Computed values

According to r2SCAN meta-GGA, Pd<sub>5</sub>Bi<sub>2</sub>Se<sub>2</sub> [No. 12] has a density of states at the Fermi level with spin-orbit coupling of 0.40 per eV per atom.
At the r2SCAN meta-GGA level, Y<sub>8</sub>As<sub>3</sub>PS<sub>4</sub> [No. 166] (remark: metallic, and in good metals electrons carry most of the heat) shows a K/μ of 1.49, a longitudinal sound velocity of 5.80 km/s, a v<sub>t</sub> of 3.45 km/s, a v<sub>m</sub> of 3.82 km/s, a Debye characteristic temperature of 402 K and a κ<sub>ph</sub>,min of 0.88 W/mK.
According to r2SCAN meta-GGA, SrRhGa<sub>4</sub> [No. 51] has a minimum rhodium–gallium bond distance d<sub>min</sub> of 2.36 Å and a minimum strontium–rhodium bond distance d<sub>min</sub> of 3.12 Å.
According to r2SCAN+rVV10, C<sub>10</sub>H<sub>16</sub>ClN<sub>3</sub>O<sub>3</sub> [No. 2] has a minimum hydrogen–oxygen bond distance d<sub>min</sub> of 0.98 Å, a minimum hydrogen–nitrogen bond distance d<sub>min</sub> of 1.04 Å, a minimum carbon–hydrogen bond distance d<sub>min</sub> of 1.08 Å, a minimum oxygen–nitrogen bond distance d<sub>min</sub> of 1.24 Å, a minimum carbon–nitrogen bond distance d<sub>min</sub> of 1.37 Å and a minimum hydrogen–chlorine bond distance d<sub>min</sub> of 2.08 Å.
At the r2SCAN meta-GGA level, PdCuZn<sub>6</sub> [No. 166] shows a Pd 4d partial density of states at the Fermi level per eV per Pd atom of 0.15, a Cu 3d partial density of states at the Fermi level per eV per Cu atom of 0.052 and a Zn 3d partial density of states at the Fermi level per eV per Zn atom of 0.005.
At the r2SCAN meta-GGA level, V2Mn [I4/mmm] shows a maximum spin moment within an atomic sphere of 1.21 μ_B.
At the r2SCAN meta-GGA level, Cr2TeSe2 [Immm] shows a CIELAB lightness of 67, a CIE 1976 a* coordinate of 2, a b* value of -6 and a chroma C* of 7.
At the r2SCAN meta-GGA level, LaCoRhP<sub>2</sub> [No. 119] shows a minimum cobalt–phosphorus bond distance d<sub>min</sub> of 2.29 Å, a minimum rhodium–phosphorus bond distance d<sub>min</sub> of 2.29 Å and a minimum lanthanum–phosphorus bond distance d<sub>min</sub> of 3.19 Å.
At the r2SCAN+rVV10 level, DyErSe<sub>2</sub>Br<sub>2</sub> [No. 25] shows an E<sub>f</sub> of -2.17 eV per atom.
At the r2SCAN meta-GGA level, KGa3 [I-4m2] shows a ΔE<sub>hull</sub> of 0.0 meV atom⁻¹, a cohesive energy (E<sub>coh</sub>) of 2.57 eV per atom and a calculated density of 4.33 g/cm³.
According to r2SCAN shifted to the HSE06 gap, Ba3CaRu2O9 [P63/mmc] has an ordinary refractive index at 589 nm of 2.32 and a n (E ∥ c, λ = 589 nm) of 2.57.
At the r2SCAN meta-GGA level, Sc<sub>6</sub>Ir<sub>5</sub>Au [No. 65] shows a Sc 3d partial density of states at the Fermi level per eV per Sc atom of 0.25, an Ir 5d partial density of states at the Fermi level per eV per Ir atom of 0.36 and an Au 5d partial density of states at the Fermi level per eV per Au atom of 0.14.